First-principles data

| compound | space group | functional | result | experiment |
|---|---|---|---|---|
| TmH2 | Fm-3m | r²SCAN | average frequency weighted by the Tm partial VDOS 111 cm-1; average frequency weighted by the H partial VDOS 1079 cm-1 | - |
| BaGa2Se4 | Cccm | r²SCAN+rVV10 | average frequency weighted by the Ba partial VDOS 81 cm-1; average frequency weighted by the Ga partial VDOS 178 cm-1; average frequency weighted by the Se partial VDOS 141 cm-1 | - |
| Mg$_{2}$Pt$_{3}$O$_{8}$ | C2/m | r²SCAN | average frequency weighted by the Mg partial VDOS 300 cm-1; average frequency weighted by the Pt partial VDOS 205 cm-1; average frequency weighted by the O partial VDOS 501 cm-1 | - |
| C₆H₄LiNO₃ | C2/c | r²SCAN+rVV10 | average frequency weighted by the Li partial VDOS 419 cm-1; average frequency weighted by the C partial VDOS 880 cm-1; average frequency weighted by the O partial VDOS 478 cm-1; average frequency weighted by the N partial VDOS 860 cm-1; average frequency weighted by the H partial VDOS 1671 cm-1 | - |
| Sr₂YMn₃O₈ | P4/mmm | r²SCAN+U | average frequency weighted by the Sr partial VDOS 128 cm-1; average frequency weighted by the Y partial VDOS 171 cm-1; average frequency weighted by the Mn partial VDOS 289 cm-1; average frequency weighted by the O partial VDOS 366 cm-1 | - |
| Pa$_{2}$N$_{3}$Cl | C2/m | r²SCAN+rVV10 | average frequency weighted by the Pa partial VDOS 141 cm-1; average frequency weighted by the N partial VDOS 465 cm-1; average frequency weighted by the Cl partial VDOS 166 cm-1 | - |
| Pt$_{2}$In$_{3}$ | P$\bar{3}$m1 | r²SCAN | average frequency weighted by the Pt partial VDOS 88 cm-1; average frequency weighted by the In partial VDOS 123 cm-1 | - |
| MgZn$_{2}$O$_{3}$ | Cc | r²SCAN | average frequency weighted by the Mg partial VDOS 360 cm-1; average frequency weighted by the Zn partial VDOS 185 cm-1; average frequency weighted by the O partial VDOS 453 cm-1 | - |
| C12H16N6Zn | Fddd | r²SCAN+rVV10 | average frequency weighted by the Zn partial VDOS 180 cm-1; average frequency weighted by the C partial VDOS 834 cm-1; average frequency weighted by the N partial VDOS 610 cm-1; average frequency weighted by the H partial VDOS 1658 cm-1 | - |
| Au2S | Pn-3m | r²SCAN | average frequency weighted by the Au partial VDOS 75 cm-1; average frequency weighted by the S partial VDOS 361 cm-1 | - |
| CuGaSe2 | P3m1 | r²SCAN | average frequency weighted by the Cu partial VDOS 124 cm-1; average frequency weighted by the Ga partial VDOS 158 cm-1; average frequency weighted by the Se partial VDOS 153 cm-1 | - |
| AuTa$_{2}$F$_{12}$ | P$\bar{1}$ | r²SCAN+rVV10 | average frequency weighted by the Au partial VDOS 107 cm-1; average frequency weighted by the Ta partial VDOS 173 cm-1; average frequency weighted by the F partial VDOS 317 cm-1 | - |
| MgAl$_{2}$Te$_{4}$ | I$\bar{4}$ | r²SCAN+rVV10 | average frequency weighted by the Mg partial VDOS 226 cm-1; average frequency weighted by the Al partial VDOS 281 cm-1; average frequency weighted by the Te partial VDOS 100 cm-1 | - |
| C$_{6}$H$_{8}$CdN$_{10}$O$_{2}$ | Fdd2 | r²SCAN+rVV10 | average frequency weighted by the Cd partial VDOS 121 cm-1; average frequency weighted by the C partial VDOS 889 cm-1; average frequency weighted by the O partial VDOS 490 cm-1; average frequency weighted by the N partial VDOS 725 cm-1; average frequency weighted by the H partial VDOS 1641 cm-1 | - |
| LaYCu$_{2}$O$_{2}$S$_{2}$ | P4mm | r²SCAN | average frequency weighted by the La partial VDOS 141 cm-1; average frequency weighted by the Y partial VDOS 173 cm-1; average frequency weighted by the Cu partial VDOS 88 cm-1; average frequency weighted by the O partial VDOS 416 cm-1; average frequency weighted by the S partial VDOS 220 cm-1 | - |
| tungsten digermanide (WGe$_{2}$) | Pnma | r²SCAN | average frequency weighted by the W partial VDOS 160 cm-1; average frequency weighted by the Ge partial VDOS 203 cm-1 | - |
| Ca2Al2O5 | Fmmm | r²SCAN | average frequency weighted by the Ca partial VDOS 242 cm-1; average frequency weighted by the Al partial VDOS 432 cm-1; average frequency weighted by the O partial VDOS 456 cm-1 | - |
| Ce$_{2}$(CN$_{2}$)N$_{2}$ | P$\bar{3}$m1 | r²SCAN | average frequency weighted by the Ce partial VDOS 156 cm-1; average frequency weighted by the C partial VDOS 828 cm-1; average frequency weighted by the N partial VDOS 475 cm-1 | - |
| copper cobaltite (CuCo$_{2}$O$_{4}$) | Imma | r²SCAN+U | phonon band centre 398 cm-1; first-moment Debye temperature 764 K; largest phonon band gap 0 cm-1; energy of zero-point lattice vibrations 74.1 meV/atom; c$_{V}$(298 K) 0.518 J/g·K | - |
| C$_{4}$H$_{5}$FO$_{2}$ | P2$_{1}$/c | r²SCAN+rVV10 | average frequency weighted by the C partial VDOS 861 cm-1; average frequency weighted by the H partial VDOS 1650 cm-1; average frequency weighted by the O partial VDOS 497 cm-1; average frequency weighted by the F partial VDOS 317 cm-1 | - |
| ordered GeSe$_{0.5}$S$_{0.5}$ | R3m | r²SCAN+rVV10 | average frequency weighted by the Ge partial VDOS 136 cm-1; average frequency weighted by the Se partial VDOS 142 cm-1; average frequency weighted by the S partial VDOS 215 cm-1 | - |
| zinc silicon nitride (ZnSiN$_{2}$) | I$\bar{4}$2d | r²SCAN | average frequency weighted by the Zn partial VDOS 191 cm-1; average frequency weighted by the Si partial VDOS 530 cm-1; average frequency weighted by the N partial VDOS 645 cm-1 | - |
| potassium lead hexanitronickelate(II) (K$_{2}$PbNi(NO$_{2}$)$_{6}$) | Fm$\bar{3}$ | r²SCAN+U | average frequency weighted by the K partial VDOS 77 cm-1; average frequency weighted by the Pb partial VDOS 76 cm-1; average frequency weighted by the Ni partial VDOS 221 cm-1; average frequency weighted by the N partial VDOS 744 cm-1; average frequency weighted by the O partial VDOS 427 cm-1 | - |
| K$_{3}$Pt$_{2}$O$_{4}$ | Cmcm | r²SCAN | phonon band centre 256 cm-1; first-moment Debye temperature 491 K; largest phonon band gap 57 cm-1; energy of zero-point lattice vibrations 47.6 meV/atom; c$_{V}$(298 K) 0.334 J/g·K | - |
| SnSeS | P6$_{3}$mc | r²SCAN+rVV10 | average frequency weighted by the Sn partial VDOS 136 cm-1; average frequency weighted by the Se partial VDOS 147 cm-1; average frequency weighted by the S partial VDOS 232 cm-1 | - |
| CdO | Fm-3m | r²SCAN | phonon band centre 228 cm-1; first-moment Debye temperature 438 K; largest phonon band gap 10 cm-1; energy of zero-point lattice vibrations 42.5 meV/atom; c$_{V}$(298 K) 0.345 J/g·K | Debye temperature 415 K (cubic) |
| Al$_{2}$VO$_{5}$ | Cmcm | r²SCAN+U | average frequency weighted by the Al partial VDOS 411 cm-1; average frequency weighted by the V partial VDOS 344 cm-1; average frequency weighted by the O partial VDOS 492 cm-1 | - |
| PrBi$_{2}$O$_{4}$Br | P4/mmm | r²SCAN | average frequency weighted by the Pr partial VDOS 143 cm-1; average frequency weighted by the Bi partial VDOS 108 cm-1; average frequency weighted by the O partial VDOS 375 cm-1; average frequency weighted by the Br partial VDOS 78 cm-1 | - |
| BaCaZnBi$_{2}$ | Cmc2$_{1}$ | r²SCAN+rVV10 | phonon band centre 100 cm-1; first-moment Debye temperature 192 K; largest phonon band gap 0 cm-1; energy of zero-point lattice vibrations 18.6 meV/atom; c$_{V}$(298 K) 0.184 J/g·K | - |
| MgMnHfSe4 | Imma | r²SCAN | average frequency weighted by the Mg partial VDOS 236 cm-1; average frequency weighted by the Mn partial VDOS 126 cm-1; average frequency weighted by the Hf partial VDOS 97 cm-1; average frequency weighted by the Se partial VDOS 140 cm-1 | - |
| Ca2(Se2O5)(SeO3) | P-1 | r²SCAN | average frequency weighted by the Ca partial VDOS 210 cm-1; average frequency weighted by the Se partial VDOS 251 cm-1; average frequency weighted by the O partial VDOS 418 cm-1 | - |
| Ag$_{2}$HgSiTe$_{2}$Se$_{2}$ | C2 | r²SCAN+rVV10 | average frequency weighted by the Ag partial VDOS 75 cm-1; average frequency weighted by the Hg partial VDOS 53 cm-1; average frequency weighted by the Si partial VDOS 329 cm-1; average frequency weighted by the Te partial VDOS 110 cm-1; average frequency weighted by the Se partial VDOS 145 cm-1 | - |